Simulation summary

| formula | system | theory | remark | ⁶⁷Zn NMR quadrupolar coupling parameter C_Q [MHz] | EFG asymmetry parameter η |
|---|---|---|---|---|---|
| amorphous In-Ga-Zn oxide (In:Ga:Zn = 1:2:1) | Zn atom (bonded to 4 O; 3.03 Å from the defect) at an O vacancy holding one H (charge +1; as H on metal; the missing O was bonded to 3 In and 1 Ga; nearest metals In at 1.9 Å, In at 2.5 Å, In at 2.6 Å, Ga at 2.7 Å and Zn at 3.0 Å) | r²SCAN | such values missed their lab check; a learned potential made the glass; includes a lasting rearrangement of the glass | 14.9 | 0.88 |